Task: estimate the r2SCAN+rVV10 result for a Cl atom (in Cl5Ga2; bonded to Ga; accepting an H bond from O; Cl-Ga 2.20 Å; one of 2 alike) of the adsorbed product of the step O-H* + Ga2Cl6 → O-Ga2Cl5* + HCl on hydroxylated α-Al2O3(0001), with 15.3 bridging OH per nm² (coverage 0.73 per nm²) (remark: the product may have lower forms).
Answer: H···A distance as acceptor A in O–H···A 2.44 angstrom and height h above the top non-H atom of the adsorbate-free slab 2.7 angstrom